Computed values

Ge2Si5C5Sn2 (R3m)
functional: BEEF-vdW
density of states N(E) averaged over approximately E_F ± 0.4 eV: 0.132 states/eV per atom

CrMoTa4 (P4/mmm, #123), neutral antisite tantalum on the molybdenum sublattice, cell size N_atoms = 24
functional: LDA
density of states N(E) averaged over approximately E_F ± 0.4 eV: 1.090 states/eV per atom

Ga6Rh4Sr (P-6m2, #187), neutral gallium self-interstitial, cell size N_atoms = 33
functional: PBEsol
density of states N(E) averaged over approximately E_F ± 0.4 eV: 0.429 states/eV per atom

Y2Pd2Pt4Si (C2/m)
functional: r2SCAN
density of states N(E) averaged over approximately E_F ± 0.4 eV: 0.296 states/eV per atom

As2Hf3P2Zr3 (Cm, #8)
functional: HISS
density of states N(E) averaged over approximately E_F ± 0.4 eV: 0.331 states/eV per atom
enthalpy of mixing ΔH_mix from the Cmcm end members Hf3PAs and Zr3PAs: -1.080 meV per atom

Mo4Nb3Ti (Pmmm, #47), hafnium dopant on a niobium site (site 1 of 2), 8.33% Hf doping
functional: r2SCAN
density of states N(E) averaged over approximately E_F ± 0.4 eV: 0.985 states/eV per atom

FeB-type hafnium monosilicide, neutral vacancy on the hafnium sublattice, cell size N_atoms = 32
functional: r2SCAN
density of states N(E) averaged over approximately E_F ± 0.4 eV: 0.338 states/eV per atom

Mo2N4TaW (P-3m1, #164), neutral vacancy on the tantalum sublattice, cell size N_atoms = 32
functional: LDA
density of states N(E) averaged over approximately E_F ± 0.4 eV: 0.380 states/eV per atom